DFT results

the reaction CH2CHCCH2* + O* → CH2CCHCH* + OH* on Ru(10-15) by RPBE//rev-vdW-DF2 → activation barrier with respect to the separately adsorbed reactants 1.84 eV